First-principles data

When H_i-O_i in cubic yttrium oxide (charge -1, C1 symmetry, atom: the defect's O, with 1 H, 4 Y and 6 O as neighbours) is calculated with r2SCAN meta-GGA, the maximum eigenvalue of the atom's 3×3 on-site Hessian block (all other atoms frozen) is 44.1 eV/Å², the on-site force constant along the intermediate principal axis (all other atoms fixed) is 10.2 eV/Å² and the smallest eigenvalue of the on-site force-constant matrix with all other atoms held fixed is 8.99 eV/Å².
We ran r2SCAN meta-GGA on magnesium diffusion via vacancies in diniobium nitride (space group P-31m, #162) (at a Nb lattice site with a paired Nb vacancy, rich limits bounded by the pure elements or by spontaneously forming vacancies, no competing compounds included) (remark: this method missed its lab check; diffusion in real samples may be far faster) and found that its activation energy of diffusion with equilibrium vacancies, Nb-rich is 6.13 eV and its activation energy of diffusion with equilibrium vacancies, N-rich is 4.55 eV.
When As_Al in ordered In0.5Al0.5P (space group P-4m2, #115) (chemical potentials referenced to the elemental phases) is calculated with r²SCAN with HSE06 band edges (remark: not checked against measurements), the defect formation energy E^f for a mid-gap Fermi level is 3.15 eV and the most stable charge state with the Fermi level at midgap is 0.00 e.
We ran HSE06 hybrid DFT on Fe_i in ordered Ga0.875Al0.125As (space group F-43m, #216) (alloy with an ordered atomic arrangement) and found that its minimum Fe–As interatomic distance in charge state +2 is 2.47 Å and its minimum Fe–Ga interatomic distance in charge state +1 is 2.54 Å.